With r2SCAN + one-dimensional multiphonon theory with HSE06 coupling, we obtain for a Co dopant on a Ge site in rutile germanium oxide (P4₂/mnm, no. 136) (total magnetic moment 1 μB for q = 0 and 0 μB for q = -1) (remark: a lower electronic state was found; from an extrapolated curve; other routes probably dominate; depends on where the coupling is taken; such values missed their lab check badly, and real capture can be far faster) a direct NMP hole capture cross section, 300 K, charge state -1 of 1.7e-14 cm².

Calculations on a N dopant on an O site paired with a vacancy on the Zn sublattice in IGZO (P2/m, no. 10) (ordered cation arrangement, at the O site with 2 Ga and 2 Zn nearest neighbours, mean distance 1.99 Å, net magnetization 1 μB in charge state +2 and 2 μB in charge state +1, metastable structure in charge state +2) with DD-r2SCAN + one-dimensional multiphonon theory with HSE06 coupling (remark: the same atoms are lower as another defect; the carrier changes its orbital on the way; from an extrapolated curve; other routes probably dominate; such values missed their lab check badly, and real capture can be far faster) yield a σ_n (direct multiphonon, 300 K, q = +2) of 3.5e-16 cm².

Calculations on Ta on Ti's site in rutile TiO2 (P42/mnm) (net spin 0 μB at charge +1 and 1 μB at charge 0) with DD-r2SCAN + one-dimensional multiphonon theory with HSE06 coupling (remark: depends on the cell's size; other routes probably dominate; such values missed their lab check badly, and real capture can be far faster) yield a σ_n (direct multiphonon, 300 K, q = +1) of 6.4e-15 cm².

With DD-r2SCAN + one-dimensional multiphonon theory with HSE06 coupling, we obtain for a substitutional Pt atom paired with a substitutional S atom in c-silicon (total magnetic moment 1 μB for q = +1 and 2 μB for q = 0) (remark: the spin is unsure; from an extrapolated curve; other routes probably dominate; such values missed their lab check badly, and real capture can be far faster) a direct NMP hole capture cross section, 300 K, charge state 0 of 1.3e-21 cm².